Within PBE0-D3(BJ)//ωB97X-D3(BJ), the gas-phase dissociative ionization e⁻ + dmp → (CH3)2NCH2CHCH2 + H⁺ + 2 e⁻ (parent molecule: 3-dimethylaminopropyl radical) (remark: not checked against measurements) is found to have a thermodynamic threshold (T = 0 K) of 15.14 eV.
Within r2SCAN+rVV10, the reaction P (second layer) + Ge (top layer) → P (top layer) + Ge (second layer) (direct exchange between the top two layers; the two bonded atoms swap places directly, with no adatom or vacancy to help) on clean Ge(001) 2×1 (surface supercell of 2.56 nm²) (remark: its electronic state is in doubt) is found to have a zero-point correction to the activation barrier (from an intermediate) of -0.03 eV.
An O atom (in OH; bonded to H, and to 3 W of the surface; one of 2 alike) of reacted H2O2 (split into 2 × OH (on W)) on bare W(110) (coverage 0.88 per nm²) was studied in PBEsol ΔSCF on r2SCAN+rVV10 geometries (remark: its lab check passed, but had no case like this; other products may be lower), where its BE(O 1s) relative to the Fermi edge with single-line experimental calibration equals 532.84 eV.
Within DFT-r2SCAN, the Si PKA in Si3N4 (β-Si3N4 structure, PKA coordinated by 4 N, 182-atom supercell, 0 K, recoil direction [0.23 0.03 -0.26 1], 60° from the direction to a bonded neighbor, impact parameter 1.2 Å with the N atom 3.4 Å ahead, single trajectory at a PKA energy of 35.7 eV) (remark: not checked against measurements; run without spin, though a magnetic state lies lower) is found to have an excess energy of the relaxed damaged cell over the undamaged cell of 14.77 eV.